DFT results

compound & method & remark & adsorption Gibbs free energy ΔG$_{ads}$(T, p) at T = 200 °C and p = 10 Pa, harmonic approximation [eV] & adsorption Gibbs free energy ΔG$_{ads}$(T, p) at T = 300 °C and p = 10 Pa, harmonic approximation [eV] & adsorption Gibbs free energy ΔG$_{ads}$(T, p) at T = 400 °C and p = 10 Pa, harmonic approximation [eV] \\
\hline
atomic F adsorbed on Ru(0001) & RPBE//rev-vdW-DF2 & the same calculation in rev-vdW-DF2 missed its lab check on binding energies & -2.75 & -2.55 & -2.34 \\
AlBr adsorbed on the Mo (111) facet & rev-vdW-DF2 & this method missed its lab check on binding energies; some starts fell apart, so it may be short-lived & -2.42 & -2.18 & -1.94 \\